Simulation summary

CsK<sub>3</sub>Ag<sub>2</sub>Bi<sub>2</sub> intermetallic (space group Pm) by PBE+D3(BJ) -> formation energy referenced to the Cmcm phases of K<sub>2</sub>AgBi and Cs<sub>2</sub>AgBi 14.43 meV atom⁻¹